At the r2SCAN+rVV10 level, beta-Si3N4 shows a density of 3.21 g/cm³, an energy above competing phases of -519 meV/atom and a cohesive energy of 6.15 eV/atom. In experiments on it, the density is 3.2 g/cm³ (ceramic, hot-pressed, >95% Si3N4). In experiments on Si3N4 (hexagonal), the cohesive energy is 5.93 eV per atom (atomization energy from thermochemical data at 298 K).
According to r2SCAN, NiIn6Hf(BO3)8 in R-3 has a density of 5.63 g/cm³, an energy above competing phases of 16 meV/atom and a cohesive energy of 5.94 eV/atom.
According to r2SCAN+rVV10, CsZr6Nb6Ge12Sb8Te4 in Fmmm has a density of 6.77 g/cm³, an energy above competing phases of 37 meV/atom, a cohesive energy of 4.90 eV/atom and a states at Fermi level of 0.30 per eV per atom.
At the r2SCAN level, Hf6Ti4Ta2Pd16C in P4/mmm (no spin) shows a density of 11.81 g/cm³, a cohesive energy of 5.72 eV/atom and a states at Fermi level of 0.671 per eV per atom.
At the r2SCAN+rVV10 level, CaHg3Cd3O6(OH)Cl in C2/m shows a density of 7.56 g/cm³, an energy above competing phases of 26 meV/atom and a cohesive energy of 3.25 eV/atom.
According to r2SCAN, LiBe2BO4 in I-42m has a density of 2.98 g/cm³, an energy above competing phases of 35 meV/atom and a cohesive energy of 6.08 eV/atom.
At the r2SCAN+rVV10 level, K3AgSn3Se8 in P4/nbm shows a density of 4.60 g/cm³, an energy above competing phases of 2 meV/atom and a cohesive energy of 3.32 eV/atom. In experiments on it, the density is 4.592 g/cm³ (tetragonal, single crystal, calculated from X-ray cell).
At the r2SCAN level, LiCu3Ti4O12 in Im-3 shows a density of 4.88 g/cm³, an energy above competing phases of 51 meV/atom, a cohesive energy of 5.66 eV/atom and a states at Fermi level of 0.13 per eV per atom.
According to r2SCAN, Zr3Ti3W4Te3Se13S4 in P3 has a density of 6.03 g/cm³, an energy above competing phases of 44 meV/atom, a cohesive energy of 4.87 eV/atom and a states at Fermi level of 0.15 per eV per atom.
According to r2SCAN, CoV3O9 in C2/c has a density of 3.23 g/cm³, an energy above competing phases of 30 meV/atom and a cohesive energy of 5.63 eV/atom.
At the r2SCAN level, MgRuAl2 in P4/mmm shows a density of 4.85 g/cm³, a cohesive energy of 4.22 eV/atom and a states at Fermi level of 0.327 per eV per atom.
According to r2SCAN, Ta2Sb in P4/nmm has a density of 12.40 g/cm³, an energy above competing phases of 63 meV/atom, a cohesive energy of 6.27 eV/atom and a states at Fermi level of 0.37 per eV per atom.